Simulation summary

revPBE+D3(BJ) run on 2H-CuInO2 in P63/mmc, +3.6% biaxial strain in the (0001) plane finished: strain energy = 18.28 meV/atom, average in-plane normal stress (+ tensile, − compressive) = 5.717 GPa
PET-MAD-S 1.6+D3(BJ) (machine-learned potential) run on S2Se4Sn3, isolated sheet, -0.8% biaxial strain in its plane finished: strain energy = 1.512 meV/atom, mean in-plane stress (σxx + σyy)/2 (negative in compression) = -0.750 N/m